First-principles data

BaZnCl4 [Pbcn], neutral Cl vacancy (site 1 of 2), 24-atom cell by r²SCAN => average nearest-neighbor outward relaxation at the defect site -0.397 Å, largest atomic shift in the host crystal 0.399 Å
tetragonal lithium neptunium oxide (Li4NpO5) [I4/m] by B1WC => calculated ε(lowest unoccupied) − ε(highest occupied) 3.375 eV, largest local magnetic moment (spin contribution) 1.191 μ_B
Ca8Bi5S [I-4] by optB88-vdW => electronic density of states near the Fermi level (within about 0.4 eV) 0.430 states/eV per atom
tetragonal intermetallic Pt2CuAl [P4/mmm], Ge at the Pt position (Ge_Pt), 1 in 16 by BEEF-vdW => electronic density of states near the Fermi level (within about 0.4 eV) 0.282 states/eV per atom
MgCdSeTe [R3m] by PET-MAD-S 1.6 (machine-learned potential) => average volume per atom 30.8 Å3/atom
rhombohedral intermetallic Nb2Fe3Co [R-3m], Au at the Co position (Au_Co), 1 in 4 by HSE06 (remark: doubtful: it includes the strain energy of another functional's geometry) => substitutional energy 0.64 eV
MAX-phase Mo2GaC, Hf at the Mo position (Hf_Mo), 1 in 16 by MS-PBEl => electronic density of states near the Fermi level (within about 0.4 eV) 0.566 states/eV per atom
orthorhombic PtSi [Pnma], (110) surface, 7.6 Å film by r²SCAN+SOC => electronic density of states near the Fermi level (within about 0.2 eV) 0.323 states/eV per atom